Simulation summary

- amorphous SiO2 with 4.1 OH per nm², (1-ethyl-1,4-cyclohexadiene)(ethylbenzene)ruthenium adsorbed on a full inhibitor layer of bis(dimethylamino)dimethylsilane (bound by SiMe2(NMe2)2 + H* → SiC4H12N* + C2H7N; 2.1 per nm²), 1.45 nm² cell: rev-vdW-DF2//r2SCAN+rVV10 (remark: not checked against measurements; one patch of a glass that a learned potential made; the slab has a lower form) E_ads of the molecule (negative = bound) -0.79 eV